Computed values

erbium pyrogermanate (Er2Ge2O7), Al substitutional on Ge, at the allowed chemical potentials that minimize its formation energy by r2SCAN with HSE06 band edges (remark: further charges may be stable) => formation energy with Fermi level at valence band top (charge 0) 2.16 eV, formation energy with Fermi level at valence band top (charge -1) 3.59 eV